Simulation summary

formula, system, method, remark, vertical ionization energy [eV], adiabatic ionization energy [eV], adiabatic electron affinity [eV], anion vertical detachment energy [eV]
gaseous Ga(O)Me, name: methyloxogallium, PBE0-D3(BJ)//ωB97X-D3(BJ), not checked against measurements, 9.39, 9.10, 0.55, 1.47